free-standing Hf₀.₅Zr₀.₅O₂ slab (parent phase: monoclinic P21/c, orientation: (001), cation layers: 6), layer-ordered Hf/Zr, (2×1) surface cell, no adsorbates, 2 Dy on Hf sites with 1 O vacancy per 53 Å² cell, dopants in the middle layers by r2SCAN on r2SCAN+rVV10 geometries (remark: not checked against measurements) => solution energy (taking up bixbyite Dy2O3 and giving off monoclinic HfO2) 0.564 eV per Dy
substitutional H at the Rh site 4.3 Å below the Al/Rh-terminated RhAl(110) surface, side-of-vacancy site for H, vacancy formation energy included by rev-vdW-DF2 => height of H above the clean surface's top atoms -4.31 Å, displacement of H from the lattice site 1.29 Å, distance from H to the nearest Rh 1.65 Å, Bader charge of H -0.45 e, largest displacement of a host atom 0.10 Å
bare WC(0001), ending in W, recoil ejection of W from the surface, outermost W atom with 3 W-C bonds to the surface, 13.21 eV recoil along the outward surface normal, 0.88 nm² cell, 0 K, single trajectory by r2SCAN molecular dynamics => greatest force pulling the W back 8.16 eV/Å, rise of the W at the greatest force 0.72 Å, angle of its flight from the normal (as the W comes clear) 2 degrees, kinetic energy of its lateral motion (as the W comes clear) 0.00 eV, kinetic energy of the slab (as the W comes clear) 0.63 eV, largest displacement in the slab (as the W comes clear) 0.18 Å
amorphous Al₂O₃ with surface OH, after rearrangement, recoil ejection of H2O from the surface, surface-normal impulse toward the vacuum on all of H₂O, linked to the slab by 1 O–Al bond, its O located 1.98 Å below the uppermost atom, 1.11 nm² cell at 0 K by HSE06 on r2SCAN geometries (remark: not checked against measurements; a learned potential made the glass) => frozen-atom removal energy (to take neutral H2O far away with every atom frozen) 1.65 eV
oxygen vacancy with incorporated fluorine near the interface between amorphous La₂O₃ and the amorphous SiO₂ beneath it, depth in a-La₂O₃ = 2.4 Å, relative to interface 1 by r2SCAN (remark: one site in one model; a lower structure may be missing; not checked against measurements) => binding energy (positive if bound) relative to interstitial F 5.2 Å into the amorphous La2O3 (Fermi level at the VBM of amorphous La2O3) 0.97 eV, binding energy (positive if bound) relative to interstitial F 5.2 Å into the amorphous La2O3 (Fermi level at mid-gap of amorphous La2O3) 0.97 eV
Zr substituting for one Si atom at a depth of 1.4 Å in Si-terminated RhSi(011) (MnP structure), shortest axis b, longest axis c by rev-vdW-DF2 (remark: this method missed its lab check on pure metals; a whole plane shifted sideways, so it may depend on the slab's size; reference state: a whole plane shifted sideways, so it may depend on the slab's size) => segregation energy (from the like site 4.2 Å deep, negative if this site is favored) -0.09 eV
(111) surface of β-PbF₂, reaction Pb(Me2amd)* + F* → Pb vacancy + PbF(Me2amd)(g) (Me2amd = N,N'-dimethylacetamidinate) at a top Pb atom (originally bonded to 7 F), lateral cell area of 1.35 nm² by HSE06-D3(BJ)//r2SCAN+rVV10 (remark: not checked against measurements; may include a rearrangement of the surface; the vacancy's form may be peculiar to r2SCAN+rVV10) => desorption energy of the etch product 2.35 eV
amorphous Ga-Zn-O with Ga:Zn = 2:1, Ga atom (neighbours O at 1.85, 1.88, 1.89 and 1.89 Å; nearest metal Ga at 2.98 Å), defect-free, melt-quenched sample 6 by r2SCAN ΔSCF (remark: not checked against measurements; a learned potential made the glass) => core-level Ga 2p binding-energy shift (relative to its element's mean in the defect-free film) 0.15 eV
amorphous In-Zn-O with In:Zn = 5:1, O atom (bonded to 4 In; 2.79 Å from the defect) at an O vacancy holding one H (charge -1; as H on metal; the missing O was bonded to 4 In; nearest metals In at 2.0 Å, In at 2.2 Å, In at 2.3 Å, In at 2.4 Å and Zn at 3.3 Å) by HSE06 on r2SCAN geometries (remark: such values missed their lab check; a learned potential made the glass; it may ionize in a larger cell; metals trap two of the electrons, and in HSE06 such forms are almost never as stable as charge +1) => quadrupole coupling C_Q of ¹⁷O 2.47 MHz
the transition state of the gas-phase abstraction SiCl4 + GeH3 → SiCl3 + GeH3Cl, doublet path by ωB97X-D3(BJ) => Si-Cl distance (breaking bond) 2.37 Å, Si-Cl Mayer bond order (breaking bond) 0.67, Ge-Cl distance (forming bond) 2.39 Å, Ge-Cl Mayer bond order (forming bond) 0.60
reaction MoCp(CO)2(NO)* + O* → Mo(cyclo[CCHCHCHCH])(CO)2(NO)* + OH* on Mo(110) precovered with 11.4 O per nm², simulation cell of 1.75 nm² in the surface plane by optB88-vdW//rev-vdW-DF2 (remark: the same calculation in rev-vdW-DF2 missed its lab check on clean surfaces' barriers; the layer has a lower arrangement that the search missed; the layer rearranges into a higher form than its reference, and a lower one may exist; the clean surface's cell may differ in width) => energy of the transition state less that on the clean surface, both relative to the gas 3.38 eV
NH₂/NH-terminated β-Si₃N₄(0001) (6.0 and 6.0 nm⁻², respectively), reaction N-H* + GeF4 → N-GeF3* + HF (first ligand exchange), periodic cell with a 1.50 nm² cross section by RPBE//r2SCAN+rVV10 (remark: not checked against measurements) => adsorption energy before reaction (negative if bound) -0.46 eV, reaction energy (from the separated reactants to the separated products) 0.02 eV, reaction energy (from the separated reactants to the adsorbed products, before desorption) 0.16 eV, desorption energy of the gaseous product -0.14 eV
pristine Co(0001), Cl atom (in Cl2Ti; bonded to Ti, and to Co of the surface; one of 2 alike) of the adsorbed product of the step TiCl3* → TiCl2* + Cl* (earlier: TiCl4 dissociates at its bond to Cl), adsorbed at an areal density of 1.19/nm² by PBEsol ΔSCF on r2SCAN+rVV10 geometries (remark: its lab check passed, but had no case like this; the product may have lower forms) => core-level Cl 2p3/2 binding energy (from the Fermi level, calibrated to one measured line) 198.54 eV
amorphous In-Ga-Zn oxide (In:Ga:Zn = 1:1:4), O atom (bonded to 1 Ga and 2 Zn; 1.90 Å from the defect) at interstitial H (charge -1; as a hydroxyl; nearest metals Ga at 2.5 Å, Zn at 2.6 Å, Zn at 2.6 Å, Zn at 2.9 Å and Ga at 2.9 Å) by r2SCAN (remark: such values missed their lab check; a learned potential made the glass; it may ionize in a larger cell; metals trap two of the electrons, and in HSE06 such forms are almost never as stable as charge +1) => quadrupole coupling C_Q of ¹⁷O 3.15 MHz, field-gradient asymmetry η 0.85
zinc-blende GaAs [F-43m], O on As's site next to a vacancy of As, net spin 1 μB at charge +1 and 0 μB at charge 0, in a metastable form at charge +1 by HISS (remark: one charge is never the lowest (negative U); other motions may carry the capture; one vibration describes it poorly; from an extrapolated curve; such barriers missed their lab check, and real ones can be far lower) => Marcus capture barrier (electron capture at charge +1) 0.17 eV
reaction Mo(NH3)Cp2* → MoCp2* + NH3* on Mo/N-terminated β-Mo2N(001) by rev-vdW-DF2 (remark: this method puts whole depositions too far uphill; an adsorbate's ring lies on the surface, and has nearly left its metal; the program warned about an electronic state) => reaction energy (each species adsorbed separately) -0.74 eV